Computed values

Compound; Space group; System; Method; Remark; Result
bare Ru(0001) surface; -; "reaction HfCp(NMe2)3 → C11H22HfN3* + H* (by C-H scission; HfCp(NMe2)3 = (cyclopentadienyl)tris(dimethylamido)hafnium) at a full inhibitor layer of acetylacetone (enol) (bound by Hacac → C5H7O2* + ½ H2; 2.5 per nm²), less one molecule per cell,, 1.57 nm² cell"; r²SCAN+rVV10; not checked against measurements; "transition-state energy relative to the separated reactants -0.55 eV; energy barrier with respect to the adsorbed state 0.66 eV; E_TS(inhibited) − E_TS(uninhibited), each at its best site 2.50 eV; adsorbed-product state energy with respect to the isolated reactants -1.19 eV"
4H-silicon carbide; P6₃mc; F substitutional on C, in its lowest form at each charge; HSE06; "its two charges lie on unlike sites or axes; not checked against measurements"; "(+1/+3) charge transition level above the VBM 1.06 eV; pressure coefficient of the (+3/+1) transition level relative to the valence band maximum -1 meV/GPa; ∂(E_CBM − ε(+3/+1))/∂P 3 meV/GPa"